First-principles data

CoWSi (space group Pnma, No. 62) by WC (remark: doubtful: the average over energy may be far from the value at the Fermi level itself, and can even change the other way) => density of states N(E) averaged over approximately E$_{F}$ ± 0.4 eV 0.690 states/eV per atom
ordered W$_{0.5}$Mo$_{0.5}$Al$_{5}$ (space group P312, No. 149), +1% (0001) biaxial strain by PBEsol => density of states N(E) averaged over approximately E$_{F}$ ± 0.4 eV 0.197 states/eV per atom, ΔE vs. the undeformed cell 2.572 meV per atom, mean in-plane normal stress in the tension-positive convention 2.737 GPa
Nb$_{3}$CrS$_{6}$ (space group P6$_{3}$22, No. 182), +1.5% (10$\bar{1}$0) biaxial strain by PBE => density of states N(E) averaged over approximately E$_{F}$ ± 0.4 eV 0.236 states/eV per atom, degree of spin polarisation around E$_{F}$ 71.55 %, largest local magnetic moment (spin contribution) 2.927 μB
ZrHf$_{5}$N$_{6}$ (space group P2/m, No. 10), +1% (001) biaxial strain by PBE => density of states N(E) averaged over approximately E$_{F}$ ± 0.4 eV 0.286 states/eV per atom
ordered Si$_{3.5}$Ge$_{0.5}$C$_{3}$ (space group Cm, No. 8) by PBEsol => density of states N(E) averaged over approximately E$_{F}$ ± 0.4 eV 0.162 states/eV per atom
Sn5Si3C4 (space group Pm), on the lattice of Ge5Si3C4 by PBE => density of states N(E) averaged over approximately E$_{F}$ ± 0.4 eV 0.107 states/eV per atom
TiMoSe2Te2 (space group Pm), at 1 GPa by LDA => density of states N(E) averaged over approximately E$_{F}$ ± 0.4 eV 0.617 states/eV per atom
TaWSe4 (space group P-3m1), +0.5% biaxial strain in the (0001) plane by r²SCAN+D3(BJ) => density of states N(E) averaged over approximately E$_{F}$ ± 0.4 eV 0.340 states/eV per atom, ΔE vs. the undeformed cell 0.742 meV per atom, mean in-plane normal stress in the tension-positive convention 1.144 GPa
RuTaSi (space group Ima2, No. 46) by LAK => density of states N(E) averaged over approximately E$_{F}$ ± 0.4 eV 0.625 states/eV per atom
MnFeTi4O8 (space group F-43m), -1% biaxial strain in the (001) plane by PBE => density of states N(E) averaged over approximately E$_{F}$ ± 0.4 eV 0.592 states/eV per atom, degree of spin polarisation around E$_{F}$ -51.05 %, largest local magnetic moment (spin contribution) 4.223 μB
Pt$_{5}$Te$_{4}$ (space group P2$_{1}$/c, No. 14), same cell size and shape as Pt$_{5}$Se$_{4}$ by TPSS => density of states N(E) averaged over approximately E$_{F}$ ± 0.4 eV 0.307 states/eV per atom
ordered ZrS$_{1.25}$Se$_{0.75}$ (space group Pm, No. 6), same cell size and shape as Pt$_{4}$S$_{5}$Se$_{3}$ by PBE+D3(BJ) => density of states N(E) averaged over approximately E$_{F}$ ± 0.4 eV 0.271 states/eV per atom
PbGeCSi (space group P3m1, No. 156), at 3 GPa by rev-vdW-DF2 => density of states N(E) averaged over approximately E$_{F}$ ± 0.4 eV 0.208 states/eV per atom
NbZrHf$_{2}$S$_{8}$ (space group P$\bar{4}$m2, No. 115) by PBE (remark: doubtful) => density of states N(E) averaged over approximately E$_{F}$ ± 0.4 eV 0.322 states/eV per atom
MnNbB$_{4}$ (space group Pmmm, No. 47), uniaxial strain ∥ [010]: +3% by SCAN => density of states N(E) averaged over approximately E$_{F}$ ± 0.4 eV 0.298 states/eV per atom, largest local magnetic moment (spin contribution) 3.395 μB
W$_{2}$CO (space group Cc, No. 9), at 6 GPa by r2SCAN => density of states N(E) averaged over approximately E$_{F}$ ± 0.4 eV 0.347 states/eV per atom
Sn$_{3}$CuAu$_{2}$ (space group C2/m, No. 12), uniaxial strain ∥ [010]: -1% by PBE => density of states N(E) averaged over approximately E$_{F}$ ± 0.4 eV 0.373 states/eV per atom, uniaxial stress σ (positive in tension) -0.324 GPa
Ni$_{8}$CoFe$_{2}$Mn (space group C2/m, No. 12) by PBE => density of states N(E) averaged over approximately E$_{F}$ ± 0.4 eV 0.874 states/eV per atom, degree of spin polarisation around E$_{F}$ -38.64 %, largest local magnetic moment (spin contribution) 3.195 μB
IrO2 (space group Pa-3), +2% biaxial strain in the (111) plane by PBEsol (remark: doubtful) => density of states N(E) averaged over approximately E$_{F}$ ± 0.4 eV 0.620 states/eV per atom
W$_{2}$SeO$_{9}$ (space group P4/mmm, No. 123), same cell size and shape as W$_{2}$MoO$_{9}$ by LDA (remark: doubtful: the average over energy may be far from the value at the Fermi level itself, and can even change the other way) => density of states N(E) averaged over approximately E$_{F}$ ± 0.4 eV 0.368 states/eV per atom
iron monotelluride (space group Cmme, No. 67), +1.2% (001) biaxial strain by rev-vdW-DF2 => density of states N(E) averaged over approximately E$_{F}$ ± 0.4 eV 0.829 states/eV per atom, largest local magnetic moment (spin contribution) 1.828 μB, ΔE vs. the undeformed cell 1.696 meV per atom, mean in-plane normal stress in the tension-positive convention 1.093 GPa; vs observed: unstrained FeTe (P4/nmm): ordered moment 2.3 μB (for Fe, approximate)
Ru$_{7}$Nb$_{5}$TaTi (space group Amm2, No. 38), uniaxial strain ∥ [100]: -1% by PBE => density of states N(E) averaged over approximately E$_{F}$ ± 0.4 eV 0.844 states/eV per atom, ΔE vs. the undeformed cell 1.437 meV per atom, uniaxial stress σ (positive in tension) -2.925 GPa
Pt2SSe3 (space group P-3m1), P-3m1 order with 12% unlike pairs by LDA => density of states N(E) averaged over approximately E$_{F}$ ± 0.4 eV 0.240 states/eV per atom
Al$_{6}$Ta$_{3}$Hf$_{3}$C$_{10}$ (space group P3m1, No. 156), at 10 GPa by rSCAN => density of states N(E) averaged over approximately E$_{F}$ ± 0.4 eV 0.178 states/eV per atom
BiZn (space group Pbca, No. 61) by LDA => density of states N(E) averaged over approximately E$_{F}$ ± 0.4 eV 0.120 states/eV per atom
MoW$_{3}$Ge$_{3}$Si$_{5}$ (space group Cm, No. 8), uniaxial strain ∥ [001]: -0.8% by PBE => density of states N(E) averaged over approximately E$_{F}$ ± 0.4 eV 0.185 states/eV per atom, ΔE vs. the undeformed cell 1.221 meV per atom, uniaxial stress σ (positive in tension) -3.303 GPa
MgHf11Si8 (space group P4/m) by PBE => density of states N(E) averaged over approximately E$_{F}$ ± 0.4 eV 0.583 states/eV per atom
MoNbTi2O8 (space group C2/m), at 4 GPa by LDA+U => density of states N(E) averaged over approximately E$_{F}$ ± 0.4 eV 0.232 states/eV per atom, degree of spin polarisation around E$_{F}$ 16.52 %, largest local magnetic moment (spin contribution) 1.761 μB
TiZr$_{2}$HfN$_{4}$ (space group Imma, No. 74), Imma chemical order, 46% hetero-pairs by LDA => density of states N(E) averaged over approximately E$_{F}$ ± 0.4 eV 0.366 states/eV per atom
InAl$_{2}$Ga$_{3}$Sb$_{6}$ (space group Cm, No. 8), uniaxial strain ∥ [100]: +1.6% by PBEsol+D3 => density of states N(E) averaged over approximately E$_{F}$ ± 0.4 eV 0.409 states/eV per atom
ordered W$_{0.25}$Mo$_{0.75}$N (space group P$\bar{1}$, No. 2) by SCAN => density of states N(E) averaged over approximately E$_{F}$ ± 0.4 eV 0.410 states/eV per atom
Ir$_{2}$PdSi$_{3}$ (space group P4mm, No. 99) by LDA => density of states N(E) averaged over approximately E$_{F}$ ± 0.4 eV 0.470 states/eV per atom